Computed values

According to HSE06 ΔSCF on r2SCAN+rVV10 geometries, a C atom (in a molecule with no bond to the surface; bonded to 3 H and Ga; C-Ga 1.96 Å) of intact adsorbed GaMe3 on amorphous SiO₂ with 4.1 OH groups/nm² (at a coverage of 0.69/nm²) (remark: not checked against measurements; one small patch, and a learned potential made the glass; the surface is metastable, as it has a lower form) has a C 1s CLS (ref.: C bonded to 3 H and Ga in GaMe3 gas) of -0.81 eV.

According to RPBE ΔSCF on r2SCAN+rVV10 geometries, a C atom (in C2H7N, which has no bond to the surface; bonded to 3 H and N; one of 2 alike) of reacted Sn(NMe2)4 (split into C6H18N3Sn (on Ru) and C2H7N (with H from the slab, with no bond to the surface)) on Ru(0001), with a full layer of H in fcc hollows (coverage 0.99 per nm²) (remark: not checked against measurements; other products may be lower; a charge-transfer final state, so the main line may lie higher) has a Fermi-referenced carbon 1s binding energy plus the adsorbate-free surface's work function, minus the 1s binding energy of carbon bonded to 3 H and N in gaseous Sn(NMe2)4 of -0.65 eV.

According to RPBE ΔSCF on r2SCAN+rVV10 geometries, a C atom (in C4H12NSi; bonded to 3 H and Si; C-Si 1.90 Å) of reacted SiMe3(NMe2) (split into C4H12NSi (on Mo) and CH3 (on Mo)) on bare Mo(110) (coverage 0.89 per nm²) (remark: not checked against measurements; other products may be lower) has a C 1s core-electron binding energy shift (ΔCEBE) from C with 3 H and one Si as bonded neighbours in an isolated DMATMS molecule, adsorbate-free work function added of -0.94 eV.

At the r2SCAN ΔSCF on r2SCAN+rVV10 geometries level, a C atom (bonded to 3 H and N; C-N 1.46 Å) of intact adsorbed HfCp(NMe2)3 on bare Si(100), with buckled dimers (p(2×2)) (coverage 0.85 per nm²) (remark: not checked against measurements; partly dissociated, with a bond stretched by over 18%) shows a ΔBE(C 1s) vs. C bonded to 3 H and 1 N in HfCp(NMe2)3(g) of -0.16 eV, a C 1s core-level shift in the initial-state approximation, referenced to C bonded to 3 H and N in gaseous tris(dimethylamido)cyclopentadienylhafnium of 1.39 eV and a screening part of the carbon 1s core-level shift measured from C with 3 H and one N as bonded neighbours in CpHf(NMe2)3 vapour of -1.55 eV.